* α-cristobalite SiO2(101) with 4.9 NH2 per nm², etch step (*O)2SiF2 + HF(g) → (*O)SiF3 + *OH (HF breaking the Si-O back bond, with a neighbouring group of the surface as the proton's relay; once the site has reacted with 1 HF), 1.63 nm² cell: r2SCAN+rVV10 (remark: the surface is metastable, as it has a lower form) length of the new Si-F bond in the product 1.57 Å, length of the new N-H bond in the product 1.02 Å, length of the new O-H bond in the product 0.98 Å